Calculated properties

1. Mg6VMn3Fe5H30 in P1: r2SCAN (remark: the magnetic order is undecided) magnetic moment per atom 0.18 μB/atom
2. NaSrLaWReO8(AsO4) in I-4: HSE06 calculated minimum direct band gap 4.26 eV, density 5.84 g/cm3
3. RbAgIn2O4 in P-6m2: r2SCAN density 6.68 g/cm3, E_compound − E_competing phases -1 meV/atom, cohesive energy 3.95 eV per atom
4. NdYB2N4 in R32: r2SCAN modulus of elasticity in shear 75 GPa, elastic modulus 196 GPa